Simulation summary

According to r2SCAN, MgPtGa (I4mm, No. 107) has a spectral reflectance at 589 nm of 47.45 %, a 589 nm refractive index of 3.138, an imaginary refractive index (589 nm) of 2.601 and an imaginary refractive index (193 nm) of 2.181. According to TASK, molybdenum triselenide (Imma, No. 74) has a spectral reflectance at 589 nm of 43.45 %, a 589 nm refractive index of 2.454, an imaginary refractive index (589 nm) of 2.330, a 193 nm refractive index of 1.525 and an imaginary refractive index (193 nm) of 1.332. According to PBEsol, Ir2HgGa (Fm-3m, No. 225) (remark: doubtful) has a spectral reflectance at 589 nm of 48.57 %, a 589 nm refractive index of 2.937 and an imaginary refractive index (589 nm) of 2.710. According to PBEsol, Nb2Mo5 (R-3m, No. 166) has a spectral reflectance at 589 nm of 61.31 %, a 589 nm refractive index of 3.910, an imaginary refractive index (589 nm) of 4.039, a 193 nm refractive index of 0.864 and an imaginary refractive index (193 nm) of 3.139.